Compound  Symmetry  Case  Theory  Remark  Result  experiment
Sn4NiCo  P4/mmm, #123  -  AM05  -  formation energy per atom -0.2 eV/atom  -
SrMg2PtGe  I4mm  -  r2SCAN  -  formation energy per atom -0.7 eV/atom  -
Rh2O3(II)-type gallium sesquioxide  -  ε_biax = +1% in the (100) plane  r2SCAN  -  lowest zone-center optical phonon frequency (negative if imaginary) 134.8 cm⁻¹; mean high-frequency relative permittivity 4.240; isotropically averaged refractive index n(λ → ∞) 2.059  unstrained Ga2O3 (C2/m): electronic permittivity 3.7 (from n squared); unstrained Ga2O3 (β, C2/m): refractive index 1.95 (at 800 nm, approximate, anisotropy very small)
manganese monotelluride (MnTe)  Cmc21, #36  under uniaxial strain of +1.6% in the [100] direction  PBE0-1/3  -  calculated bandgap energy 4.3 eV  unstrained MnTe (hexagonal, P63/mmc): optical gap 1.25 eV (300 K, optical absorption and reflection)
NbS2H  R3m  -  PET-MAD-S 1.6+D3(BJ) (machine-learned potential)  -  C44 7.18 GPa; Poisson's ratio (Voigt–Reuss–Hill average) 0.275  -
ordered PdSe0.75S1.25  P3m1, #156  -  HSE06+D3(BJ)  -  B0 82 GPa  -
AlCoRu  Cmcm, #63  ε_biax = -0.8% in the (001) plane  PET-OMat-S (machine-learned potential)  -  strain energy per atom 1.940 meV/atom; average in-plane stress (tensile positive) -3.023 GPa  -
Ra2SO  Imm2, #44  -  HSE06  -  electron band mass 0.27 m₀  -
AlZrZnSn  Pmmm  -  SOGGA  -  density of states within about 0.2 eV of the Fermi energy 0.453 states/eV per atom; mean Fermi velocity ⟨vF⟩ 5.960 10⁵ m/s  -
Nb2SrCa3O9  P-3m1, #164  -  PBEsol  -  formation energy per atom -2.9 eV/atom  -
GaAlSi2O6  P31m, #157  -  PBEsol+D3(BJ)  doubtful: it includes the strain energy of another functional's geometry  formation energy per atom -2.5 eV/atom  -
Al4AgMg  C2/m, #12  ε_biax = +0.8% in the (001) plane  PBEsol  -  calculated bandgap energy 0.0 eV  -
NbSi4C5  I-4, #82  -  PET-OMAD-S (machine-learned potential)  -  C44 114.9 GPa; Poisson's ratio (Voigt–Reuss–Hill average) 0.295; isotropic aggregate VP 9.084 km/s; transverse elastic wave velocity in the polycrystal 4.899 km/s; Debye temperature ΘD from the average sound velocity 729.0 K  -
Sn2Pb2SSe3  Pmm2, #25  under uniaxial strain of -1.5% in the [010] direction  PBEsol  -  calculated bandgap energy 0.0 eV  -
Ga2In2PSb3  R3m, #160  -  r2SCAN  -  average volume per atom 30 Å3/atom  -
A15 AuTa3  -  +1% uniaxial deformation along [001], cell otherwise fixed  EAM (force field)  -  lowest zone-center optical phonon frequency (negative if imaginary) 64.76 cm⁻¹  -
Zn8S6SeTe  R3m, #160  -  LDA  doubtful: it includes the strain energy of another functional's geometry  formation energy per atom -0.8 eV/atom  -
AlCsSi  P-6m2, #187  -  TASK  doubtful  hole effective mass (harmonic mean over directions) 0.537 m₀  -
AuSr2P  R-3m, #166  -  TPSS  -  formation energy per atom -0.9 eV/atom  -
Ag2ScSi2  I4/mmm, #139  -  r2SCAN  -  density of states within about 0.2 eV of the Fermi energy 0.250 states/eV per atom  -
GaInCdSe2Te2  C2, #5  external pressure of 2 GPa  HSE06  -  calculated minimum direct band gap 1.857 eV  -
Sn3TiC4  R3m, #160  -  r2SCAN  -  volumetric mass density 6.116 g cm⁻³; mean nearest-neighbour distance 2.127 Å; lattice parameter a 3.527 Å; unit-cell parameter c 34.19 Å; Sn-site bond length averaged over the 4 nearest neighbours 2.175 Å  -
SrPbWMoO8  I-4  -  PBEsol  -  average volume per atom 15 Å3/atom  -
Al2In2NP3  Amm2, #38  ε_biax = -1.5% in the (001) plane  MACE-MPA-0+D3(BJ) (machine-learned potential)  -  strain energy per atom 2.405 meV/atom; average in-plane stress (tensile positive) -1.308 GPa  -
Al4Se3S2  C2/m  -  r2SCAN  -  formation energy per atom -0.8 eV/atom  -
AgCu  Fd-3m, #227  -  r2SCAN  -  total EPC strength λ 0.219; electronic MFP λe (T = 300 K) 26.80 nm  -
Pt3Ni  R-3m, #166  -  optB86b-vdW  -  calculated bandgap energy 0.0 eV  -
LiY2Ag  P4/mmm  -  HSE06  -  average volume per atom 25 Å3/atom  -
Al2NP  Cm, #8  under uniaxial strain of -2% in the [100] direction  PBEsol  -  average volume per atom 15 Å3/atom  -
GaPtV6  Pm-3, #200  -  PBEsol  -  isotropic aggregate VP 6.226 km/s; transverse elastic wave velocity in the polycrystal 3.328 km/s; Debye temperature ΘD from the average sound velocity 467.0 K  -
NaHTe  P21/m, #11  -  HSE06  -  calculated minimum direct band gap 3.015 eV  -
HfInF5  Imm2, #44  constrained to the InTiF5 lattice  HSE06  -  calculated minimum direct band gap 4.434 eV  -